Simulation summary

aqueous [CrO2Cl(OH)], tetrahedral, singlet by B3LYP-D4/C-PCM with no outer waters => length of the Cr–Cl bond 2.151 Å, Cr–O(oxo) bond distance 1.560 Å, r(Cr-OH) 1.725 Å